Calculated properties

When the (110) surface of LiI (space group Fm-3m) (6.3 Å film) is calculated with r²SCAN+rVV10, the EA is 2.00 eV. Experimentally, LiI (Fm-3m) has an electron affinity of 1.4 eV.

We ran r2SCAN on the BiCaS2Cl(100) surface (space group #12) (19.7 Å film) and found that its EA is 4.04 eV.

We ran PBEsol on the SnLa2BaO6(001) surface (space group #14) (4.4 Å film) and found that its EA is 1.48 eV.

When a 2D slab of RhTeBr (space group #156) (1 layer) is calculated with HSE06+D3(BJ) (remark: doubtful), the EA is 3.71 eV.

When the V_S[0] defect (site 2 of 5) in a sheet of Mo2WS5Te (27-atom cell) is calculated with HSE06 (remark: doubtful), the EA is 3.84 eV.

We ran r²SCAN+rVV10 on the AgLi2AsS4(100) surface (space group #121) (13.9 Å film) and found that its EA is 4.61 eV.

When the K3Cl2I(11-20) surface (space group #164) (6.9 Å film) is calculated with HLE16, the EA is 1.65 eV.

We ran HSE06 on the (100) surface of Ba2SnBi2 (space group Cmc21) (4.7 Å film) and found that its EA is 2.58 eV.

When the (11-20) surface of LiMnIrO6 (space group P312) (7.5 Å film) is calculated with r2SCAN (remark: doubtful), the EA is 6.63 eV.

We ran WC on a 2D slab of Ga2TeS (remark: doubtful) and found that its EA is 3.76 eV.

We ran PBEsol on the (11-20) surface of NaTl2CrCl6 (space group P-3m1) (13.8 Å film) and found that its EA is 4.42 eV.

We ran WC on the Bi2Se3(100) surface (space group #11) (14.4 Å film) and found that its EA is 4.61 eV.

We ran HSE06 on the Pt_Se[0] defect (site 3 of 4) in a sheet of PtHf2Se4Te2 (27-atom cell) and found that its EA is 4.73 eV.

When the (010) surface of ZnBi2O4 (space group C2/m) (6.8 Å film) is calculated with PBEsol, the EA is 3.34 eV.

When the La2MgO4(110) surface (space group #64) (7.5 Å film) is calculated with WC, the EA is 0.94 eV.

We ran r2SCAN on the (100) surface of InGa4P2As3 (space group I-4m2) (4.0 Å film) and found that its EA is 3.68 eV.

When the scheelite-type MoCaO4(001) surface (space group #88) (8.5 Å film) is calculated with r2SCAN, the EA is 3.99 eV.

We ran rev-vdW-DF2 on the IrP2(010) surface (space group #14) (11.6 Å film) and found that its EA is 5.27 eV.

We ran PBEsol on the HgRb2O2(110) surface (space group #139) (8.7 Å film) and found that its EA is 1.71 eV.

When the HgCdTe2(110) surface (space group #122) (11.5 Å film) is calculated with PBEsol, the EA is 4.22 eV.

When the (110) surface of TiMnPtAl (space group F-43m) (8.5 Å film) is calculated with r2SCAN, the EA is 4.45 eV.

When the (010) surface of Sr2AlGeP (space group P21/m) (12.7 Å film) is calculated with HISS, the EA is 2.76 eV.

When the Ti_Sc defect in a sheet of ScSe2 (1 in 12) is calculated with HSE06, the EA is 4.80 eV.

When the TaYN2O(010) surface (space group #26) (12.2 Å film) is calculated with r2SCAN, the EA is 2.75 eV.

When a 2D slab of TiHf3Se8 is calculated with r2SCAN, the EA is 5.35 eV.

When a 2D slab of GaIn3Se4 (space group #8) (1 layer) is calculated with rVV10 (remark: doubtful), the EA is 4.72 eV.

When a 2D slab of Pt3TeS2Se3 (space group #8) (2 layers) is calculated with rVV10 (remark: doubtful), the EA is 4.55 eV.

When a 2D slab of HfAg2Cl6 is calculated with BEEF-vdW, the EA is 4.47 eV.

When the (100) surface of EuFCl (space group P4/nmm) (6.0 Å film) is calculated with HSEsol, the EA is 1.44 eV.

We ran HSE06 on the Zn2MgO3(010) surface (space group #31) (9.6 Å film) and found that its EA is 3.03 eV.

We ran BEEF-vdW on the Zn3Cd2S2Se3(100) surface (space group #44) (8.0 Å film) and found that its EA is 4.32 eV.

We ran r²SCAN+rVV10 on the (110) surface of Zr2Ni2GaSb (space group I-42d) (4.2 Å film) and found that its EA is 3.84 eV.